Simulation summary

| compound | space group | case | theory | remark | result |
|---|---|---|---|---|---|
| La2Pd3AuAs4 | P-4m2 | neutral O interstitial, 30-atom cell | r2SCAN meta-GGA | - | mean density of states in a window of roughly ±0.4 eV centred on EF 0.325 states/eV per atom |
| La6CSb2 | - | film, in (111) orientation,, ≈12-Å-thick layer with the outermost La substituted by Sm, indices in the ordered crystal's lattice basis | DFT (PBEsol) | - | work function φ 2.82 eV |
| BeZnGe2As4 | I-42m | - | r2SCAN meta-GGA | - | lattice constant a 5.542 Å; c-axis length 10.97 Å |
| Au5In8Sb2 | Cm | - | r2SCAN meta-GGA | - | lattice constant a 8.076 Å; lattice constant b 4.662 Å; c-axis length 19.57 Å |
| RhCu4Al5 | P4/m | (110) face, 4.6 Å thin film | r2SCAN meta-GGA | - | mean density of states in a window of roughly ±0.2 eV centred on EF 0.449 states/eV per atom |
| Ag8Ge | - | film, in (100) orientation,, roughly 9 angstroms thick | r2SCAN meta-GGA | - | mean density of states in a window of roughly ±0.2 eV centred on EF 0.263 states/eV per atom |
| ZrGe | Pnma | (001) surface, 13.4 Å film | HSE06 hybrid DFT | - | work function φ 3.69 eV |
| ordered NbS0.5Se1.5 | P-6m2 | neutral missing sulfur atom, 36-atom simulation cell, with respect to the elemental phases | r2SCAN meta-GGA | doubtful: it includes the strain energy of another functional's geometry | E_f 2.07 eV |
| ordered Y3Ag2Al0.5Ga0.5 | C2/m | - | r2SCAN meta-GGA | - | mean density of states in a window of roughly ±0.4 eV centred on EF 0.727 states/eV per atom; G_Hill 29.82 GPa; polycrystalline Young's modulus (Hill) 78.49 GPa; ΔE_mix vs. P-3m1 Y3Ag2Al and P-3m1 Y3Ag2Ga 0.143 meV atom⁻¹; Poisson's ratio (Voigt–Reuss–Hill average) 0.316; longitudinal wave velocity of the polycrystalline aggregate 4.229 km/s |
| VNiGa | P63/mmc | neutral V-on-Ga antisite, 36-atom cell | r2SCAN meta-GGA | doubtful | average nearest-neighbor outward relaxation at the defect site 0.004 Å; largest displacement of a host atom 0.462 Å |
| NbWS4 | Cm | - | HSE06+D3(BJ) | - | mean density of states in a window of roughly ±0.4 eV centred on EF 0.294 states/eV per atom |
| CaPdGa2Ge | I4mm | - | DFT (PBEsol) | - | enthalpy of formation -0.64 eV per atom |
| In7Te10 | R32 | copper substitutional on tellurium (site 4 of 5), 1 out of 20 | r2SCAN meta-GGA | - | ΔE_sub 3.07 eV |
| ordered Ga0.4Al0.6As0.6Sb0.4 | Imm2 | - | MS-B86bl | - | me* 0.11 m_0 |
| KCuF3 | Pm-3m | neutral Cu vacancy, 40-atom cell, from the pure elements | MS-PBEl | doubtful: it includes the strain energy of another functional's geometry | E_f 1.34 eV |
| TiGe3O8 | Pmmm | gallium substitutional on germanium (site 2 of 3), 1 out of 9 | HSE06 hybrid DFT | - | calculated widest gap in the density of states around EF 2.863 eV; calculated gap between the highest occupied and lowest unoccupied levels 0.000 eV |
| RaAs2O6 | P-31m | (10-11) face, 10.4 Å thin film | optB86b-vdW | doubtful: it includes the strain energy of another functional's geometry | surface energy per unit area 0.71 J/m^2 |
| MnFe4Co | P3m1 | neutral manganese on the cobalt site, 54 atoms per supercell | r2SCAN meta-GGA | - | mean density of states in a window of roughly ±0.4 eV centred on EF 1.262 states/eV per atom |
| ordered ScSbSe1.5Te1.5 | Cm | two-dimensional structure, layer count 3 | rev-vdW-DF2 | doubtful | work function φ 4.25 eV |
| MgLaAu2Zn2 | P-3m1 | (10-10) face, 3.9 Å thin film | r2SCAN meta-GGA | - | mean nearest-neighbour (NN) spacing 2.735 Å; film thickness (nucleus to nucleus) 2.942 Å; minimum nearest-neighbour distance 2.571 Å |
| NiCu5 | C2/m | (100) face, 15.0 Å thin film | DFT-LDA | - | mean density of states in a window of roughly ±0.2 eV centred on EF 0.458 states/eV per atom |
| Heusler TaCo2Al | - | - | PBEsol+DMFT | - | largest screened d-shell local moment in the paramagnetic phase 0.478 Bohr magnetons; largest equal-time local magnetic moment of any d shell 1.449 Bohr magnetons |
| Rh3Co5 | P2/m | - | BEEF-vdW | - | net magnetization 1.34 μB per atom |
| Au5Cu4Ga2 | C2/m | (100) face, 8.6 Å thin film | r2SCAN meta-GGA | - | mean density of states in a window of roughly ±0.2 eV centred on EF 0.290 states/eV per atom |